## intermediate of the gas-phase ligand exchange Mo((CH3)3CN)2Cl2 + AlH3 → MoH((CH3)3CN)2Cl + AlH2Cl, singlet, with both the reactant and the product bonds
PW6B95-D3(BJ)//ωB97X-D3(BJ) results
remark: not checked against measurements
enthalpy change from the free reactants at 298 K: -128.3 kJ/mol

## product complex (PC) for the ligand exchange PtF<sub>6</sub>(g) + In(CH<sub>3</sub>)<sub>3</sub>(g) → Pt(CH<sub>3</sub>)F<sub>5</sub>(g) + In(CH<sub>3</sub>)<sub>2</sub>F(g), 2S+1 = 3
ωB97M-V//ωB97X-D3(BJ) results
remark: not checked against measurements; strong spin-orbit coupling is left out
enthalpy change from the free reactants at 298 K: -586.7 kJ/mol

## prereaction complex for the ligand exchange In(CH<sub>3</sub>)<sub>3</sub>(g) + SiCl(CH<sub>3</sub>)<sub>3</sub>(g) → In(CH<sub>3</sub>)<sub>2</sub>Cl(g) + Si(CH<sub>3</sub>)<sub>4</sub>(g), total electron spin 0
PBE0-D3(BJ)//ωB97X-D3(BJ) results
remark: not checked against measurements
enthalpy change from the free reactants at 298 K: -27.8 kJ/mol

## product complex of the gas-phase protolysis Rh(EtCp)(cod) + CH3OH → Rh(CH3O)(cod) + EtCpH, singlet; EtCpH: 1-ethylcyclopentadiene, cod: 1,5-cyclooctadiene
r2SCAN-D4//ωB97X-D3(BJ) results
remark: not checked against measurements
enthalpy change from the free reactants at 298 K: 70.5 kJ/mol

## the reactant complex of the gas-phase reaction MoH2Cp2 + Si(NH2)(OSiH3)3 → MoH2(NH2)Cp + Si(OSiH3)3(cyclo[CHCHCHCHCH]), singlet; second reactant: a molecular model of an amino group on oxide; surface modeled: silicon oxynitride
PBE0-D3(BJ)//ωB97X-D3(BJ) results
remark: not checked against measurements
enthalpy change from the free reactants at 298 K: -38.1 kJ/mol

## reactant complex of the gas-phase abstraction Ir(EtCp)(CO)2 + NH2 → Ir(cyclo[C(CHCH3)CHCHCHCH])(CO)2 + NH3, in the doublet electronic state
ωB97M-V//ωB97X-D3(BJ) results
remark: not checked against measurements
enthalpy change from the free reactants at 298 K: -15.2 kJ/mol

## gas-phase adduct of Co(CO)<sub>2</sub>(NO) with HBr preceding oxidative addition to form CoHBr(CO)<sub>2</sub>(NO), total electron spin 0
r2SCAN-D4//ωB97X-D3(BJ) results
remark: not checked against measurements; spin-contaminated
enthalpy change from the free reactants at 298 K: -48.2 kJ/mol

## reactant complex of the gas-phase ligand exchange BH(CH3)2 + BH3 → BH2CH3 + BH2CH3, total electron spin 0
PW6B95-D3(BJ)//ωB97X-D3(BJ) results
remark: not checked against measurements
enthalpy change from the free reactants at 298 K: -148.8 kJ/mol

## the reactant complex of the gas-phase ligand exchange SiH(N(CH3)2)3 + BH3 → SiH2(N(CH3)2)2 + BH2N(CH3)2, singlet
r2SCAN-D4//ωB97X-D3(BJ) results
remark: not checked against measurements
enthalpy change from the free reactants at 298 K: -127.9 kJ/mol

## gas-phase adduct of Ta(OH)<sub>2</sub>I<sub>3</sub> with H<sub>2</sub>O preceding protonolysis to Ta(OH)<sub>3</sub>I<sub>2</sub> and HI, total electron spin 0
ωB97M-V//ωB97X-D3(BJ) results
remark: not checked against measurements
enthalpy change from the free reactants at 298 K: -70.2 kJ/mol

## the reactant complex of the gas-phase protolysis Sc(Me-amd)3 + H2O2 → Sc(Me-amd)2(OOH) + HMe-amd, singlet; HMe-amd: N,N'-dimethylacetamidine, Me-amd: N,N'-dimethylacetamidinate
r2SCAN-D4//ωB97X-D3(BJ) results
remark: not checked against measurements
enthalpy change from the free reactants at 298 K: -65.1 kJ/mol

## pre-reaction complex of the gas-phase insertion TaCl<sub>5</sub> + GeH<sub>2</sub> → Ta(GeH<sub>2</sub>Cl)Cl<sub>4</sub>, total electron spin 0
r2SCAN-D4//ωB97X-D3(BJ) results
remark: not checked against measurements
enthalpy change from the free reactants at 298 K: -111.7 kJ/mol

## gas-phase adduct of WCl<sub>5</sub> with H<sub>2</sub>O<sub>2</sub> preceding protonolysis to W(OOH)Cl<sub>4</sub> and HCl, in the doublet electronic state
r2SCAN-D4//ωB97X-D3(BJ) results
remark: not checked against measurements; strong spin-orbit coupling is left out
enthalpy change from the free reactants at 298 K: -65.2 kJ/mol

## gas-phase adduct of Al(CH<sub>3</sub>)<sub>3</sub> with CH<sub>3</sub>SH preceding protonolysis to Al(CH<sub>3</sub>S)(CH<sub>3</sub>)<sub>2</sub> and CH<sub>4</sub>, total electron spin 0
PBE0-D3(BJ)//ωB97X-D3(BJ) results
remark: not checked against measurements
enthalpy change from the free reactants at 298 K: -60.7 kJ/mol

## the product complex of the gas-phase abstraction Ru(C2H5)Cp(CO)2 + O → Ru(CH3CH)Cp(CO)2 + OH, triplet
PW6B95-D3(BJ)//ωB97X-D3(BJ) results
remark: not checked against measurements
enthalpy change from the free reactants at 298 K: -58.0 kJ/mol

## reactant complex of the gas-phase abstraction Rh(MeCp)(chd) + Br → Rh(cyclo[C(CH2)CHCHCHCH])(chd) + HBr, doublet; chd: 1,3-cyclohexadiene
PBE0-D3(BJ)//ωB97X-D3(BJ) results
remark: not checked against measurements
enthalpy change from the free reactants at 298 K: -105.2 kJ/mol

## gas-phase adduct of W(NH<sub>2</sub>)<sub>3</sub>Cl<sub>3</sub> with NH<sub>3</sub> preceding protonolysis to W(NH<sub>2</sub>)<sub>4</sub>Cl<sub>2</sub> and HCl, total electron spin 0
PBE0-D3(BJ)//ωB97X-D3(BJ) results
remark: not checked against measurements
enthalpy change from the free reactants at 298 K: -28.8 kJ/mol

## gas-phase adduct of ScCl<sub>3</sub> with CH<sub>3</sub>CH<sub>2</sub>OH preceding protonolysis to Sc(CH<sub>3</sub>CH<sub>2</sub>O)Cl<sub>2</sub> and HCl, total electron spin 0
PW6B95-D3(BJ)//ωB97X-D3(BJ) results
remark: not checked against measurements
enthalpy change from the free reactants at 298 K: -140.9 kJ/mol

## product complex (PC) for the ligand exchange NbF<sub>5</sub>(g) + SiCl(CH<sub>3</sub>)<sub>3</sub>(g) → NbClF<sub>4</sub>(g) + SiF(CH<sub>3</sub>)<sub>3</sub>(g), total electron spin 0
PW6B95-D3(BJ)//ωB97X-D3(BJ) results
remark: not checked against measurements
enthalpy change from the free reactants at 298 K: -69.4 kJ/mol

## reactant complex of the gas-phase abstraction Cu(hfac)(vtms) + CH3 → Cu(Si(CH2)(CH3)2(CHCH2))(hfac) + CH4, doublet; hfac: hexafluoroacetylacetonate, vtms: vinyltrimethylsilane, SiC5H12
PW6B95-D3(BJ)//ωB97X-D3(BJ) results
remark: not checked against measurements
enthalpy change from the free reactants at 298 K: -29.4 kJ/mol

## gas-phase complex formed between ScCl<sub>3</sub> and CH<sub>3</sub>C(O)OH before protolysis releases HCl and leaves Sc(CH<sub>3</sub>C(O)O)Cl<sub>2</sub>, total electron spin 0
ωB97M-V//ωB97X-D3(BJ) results
remark: not checked against measurements
enthalpy change from the free reactants at 298 K: -165.2 kJ/mol

## the reactant complex of the gas-phase protolysis Pt(NH2)F5 + NH3 → Pt(NH2)2F4 + HF, triplet
ωB97M-V//ωB97X-D3(BJ) results
remark: not checked against measurements; strong spin-orbit coupling is left out
enthalpy change from the free reactants at 298 K: -130.8 kJ/mol

## pre-reaction complex of the gas-phase oxidative addition RhCl(PF₃) + PH₃ → RhH(PH₂)Cl(PF₃), triplet spin state
PBE0-D3(BJ)//ωB97X-D3(BJ) results
remark: not checked against measurements
enthalpy change from the free reactants at 298 K: -105.1 kJ/mol

## intermediate in the gas-phase formation of WOF<sub>3</sub>I and AlFI<sub>2</sub> from WOF<sub>4</sub> and AlI<sub>3</sub> via ligand exchange, singlet, not on the pathway, new bonds present alongside those to be cleaved
ωB97M-V//ωB97X-D3(BJ) results
remark: not checked against measurements
enthalpy change from the free reactants at 298 K: -83.6 kJ/mol